DFT results

r2SCAN+U gives monoclinic TiNiY2O6 (P21/c, No. 14) an average frequency weighted by the Y partial VDOS of 179 cm⁻¹, an average frequency weighted by the Ni partial VDOS of 228 cm⁻¹, an average frequency weighted by the Ti partial VDOS of 327 cm⁻¹ and an average frequency weighted by the O partial VDOS of 425 cm⁻¹. r2SCAN predicts that BaIrSbO6 (P312) has an average frequency weighted by the Ba partial VDOS of 89 cm⁻¹, an average frequency weighted by the Ir partial VDOS of 195 cm⁻¹, an average frequency weighted by the Sb partial VDOS of 221 cm⁻¹ and an average frequency weighted by the O partial VDOS of 441 cm⁻¹.